Calculated properties

Calculations on monoclinic Ba2SrCaSe3S [Pm] with r2SCAN-L (remark: doubtful: it includes the strain energy of another functional's geometry) yield an enthalpy of mixing ΔH_mix from the P2/m end members Ba2SrCaSe4 and Ba2SrCaS4 of 3.462 meV atom⁻¹.